Calculated properties

When Ir2P3N [P2_1, #4] is calculated with TPSS (remark: doubtful: it includes the strain energy of another functional's geometry), the mixing enthalpy with respect to P21/c IrN2 and P21/c IrP2 is 125.9 meV/atom.